1. orthorhombic ordered Hf0.25Ti0.75O2 in C222: hybrid DFT (HSE06) calculated electronic band gap 3.73 eV
2. triclinic C10H16N2Se2 in P-1, at 1 GPa: rVV10 volume per atom 9.8 A^3/atom